First-principles data

AuGaS2 (space group R-3m), (11-20)-oriented surface, 5.4-Å-thick slab
functional: GGA-PBEsol
remark: doubtful: the cell's symmetry or starting geometry may have kept it from a lower structure
ionization potential: 5.82 eV

Si4C3Ge (space group Pmc21), (110) surface, 8.6 Å film
functional: EV93
ionization potential: 4.88 eV

PdTl2Cl6 (space group Fm-3m), (111) surface, 11.2 Å film
functional: rSCAN
ionization potential: 7.40 eV

SrScAgTe3 (space group P2_1/m), (100)-oriented surface, 16.2-Å-thick slab
functional: GGA-PBEsol
ionization potential: 5.03 eV

CeNbO4 (space group I4_1/a), (001)-oriented surface, 5.6-Å-thick slab
functional: TASK
ionization potential: 3.13 eV

Lu2O3 (space group R-3c), (0001)-oriented surface, 7.4-Å-thick slab
functional: HISS
ionization potential: 5.25 eV

Sr2TiO3F2 (space group P4/nmm), (100)-oriented surface, 3.8-Å-thick slab
functional: BEEF-vdW
ionization potential: 6.31 eV

SnPt2O6, free-standing 2D crystal
functional: r²SCAN
ionization potential: 7.33 eV